Computed values

W3Rh5 (Amm2), under 1.5 GPa pressure; DFT (LDA); average DOS within approximately ±0.2 eV of the Fermi level: 0.799 states/eV per atom
In4SnGeS2 (I-4); DFT-HSE06; enthalpy of formation: -0.26 eV/atom